double perovskite Ca2FeO6W, neutral oxygen vacancy (V(O)), site 4e at 0.37 0.22 0.05, O-rich / r²SCAN+U / defect formation energy 5.81 eV
Ba3Si4 (P42/mnm, No. 136), neutral silicon vacancy (V(Si)), site 8i at 0.1 0.7 0, Si-rich / r2SCAN / defect formation energy 1.00 eV
ilmenite-type LiNbO3 (R-3), neutral Li vacancy, Li-rich / r2SCAN / defect formation energy 6.05 eV
Ba4HfO6 (R-3c, No. 167), neutral hafnium vacancy (V(Hf)), Hf-rich / r2SCAN / defect formation energy 14.12 eV
AlTi3N4 (Pm-3m), neutral N vacancy, site 1b at 0.5 0.5 0.5, N-rich / r2SCAN / defect formation energy 2.63 eV
CuGd3O6 (P-1, No. 2), neutral oxygen vacancy (V(O)), site 2i at 0.49 0.74 0.98, O-rich / r2SCAN / defect formation energy 2.10 eV
TmNiC2 (Amm2), neutral C vacancy, C-rich / r2SCAN / defect formation energy 1.81 eV
ordered WSe1.5S0.5 (P-6m2, No. 187), neutral selenium vacancy (V(Se)), site 2g at 0 0 0.19, Se-rich / r²SCAN+rVV10 / defect formation energy 2.93 eV
GaH2K (Cmcm, No. 63), neutral potassium vacancy (V(K)), K-rich / r2SCAN / defect formation energy 1.92 eV
cubic BaNbO3, neutral oxygen vacancy (V(O)), O-rich / r2SCAN / defect formation energy 6.78 eV
normal spinel Al2MgO4, neutral magnesium vacancy (V(Mg)), Mg-rich / r2SCAN / defect formation energy 9.88 eV
Cu4InSc (F-43m, No. 216), neutral indium vacancy (V(In)), In-rich / r2SCAN (remark: ends as Cu on In's site beside a vacancy of Cu) / defect formation energy 2.26 eV